First-principles data

LuPdCuSn [F4̄3m] | hybrid DFT (HSE06) | elastic tensor component C44: 50.43 GPa | Poisson's ratio ν_H in the Hill approximation: 0.369 | polycrystalline longitudinal sound velocity: 3.772 km s⁻¹ | transverse sound velocity v_t of the polycrystalline aggregate: 1.719 km s⁻¹ | Debye temperature (elastic): 219.4 K
Hf₂TiSiC₄ [P3m1] | DFT (r2SCAN) | a-axis lattice constant: 3.404 Å | unit cell dimension c: 11.01 Å | density: 7.228 g/cm3 | mean nearest-neighbour distance: 2.022 Å
TaCuAl [Imma] | hybrid DFT (HSE06) | minimum optical phonon frequency ω_min at the Γ point (imaginary modes negative): 116.7 cm^-1
TiMo2Si2C5 [P3m1] | vdW-DF-cx | volume: 11.9 A^3/atom
A15 Ta₃Au [Pm3̄n] | hybrid DFT (HSE06) | calculated band gap: 0.00 eV [measured: band gap 0 eV (A15, a metal, no gap)]
Mo₆CoCu [Pm3̄] | DFT (PBEsol) | volume: 14.2 A^3/atom
NbRh [P4/mmm], sheared by +1.2% between the [100] and [001] axes | DFT (r2SCAN) | mean nearest-neighbour distance: 2.775 Å | minimum distance from Rh to its nearest neighbors: 2.775 Å | distance from Rh to its farthest first-shell neighbor: 2.850 Å
Ta2NiAl3 [P63/mmc] | SevenNet-l3i5 (machine-learned potential) | volume: 14.8 A^3/atom
Mn₃Mg₂STe₄ [R3m] | DFT (r2SCAN) (remark: not the ground state) | hole eff. mass (directional harmonic avg.): 0.365 mₑ | largest single-site spin moment (m_max): 4.599 Bohr magnetons
CaMgGe [P6₃/mmc] | DFT (PBEsol) | calculated band gap: 0.00 eV
Zn5Se4Te [R3m] | HISS | calculated smallest direct gap: 1.822 eV
rhombohedral indium(II) selenide, uniaxial [11̄00] strain of -1% | rVV10 | minimum optical phonon frequency ω_min at the Γ point (imaginary modes negative): 37.41 cm^-1
NiIn₂ [P4/mmm] | DFT (PBEsol) | DOS near E_F (about ±0.2 eV): 0.507 states/eV per atom | average Fermi velocity: 7.271 10⁵ m/s | Voigt–Reuss–Hill shear modulus: 41.80 GPa | Hill-averaged Young's modulus: 109.1 GPa | elastic tensor component C11: 159.1 GPa | elastic tensor component C12: 42.16 GPa
BaSr₂Y [P4/mmm] | HSE03 | minimum optical phonon frequency ω_min at the Γ point (imaginary modes negative): 49.90 cm^-1
CrTiSi₂C₄ [P3m1] | DFT (r2SCAN) (remark: without LO-TO splitting) | maximum zone-center phonon frequency (no LO-TO splitting): 828 cm^-1
Co₂Sn₃Pb [Fmm2], under an applied pressure of 2 GPa | HISS+SOC | volume: 17.6 A^3/atom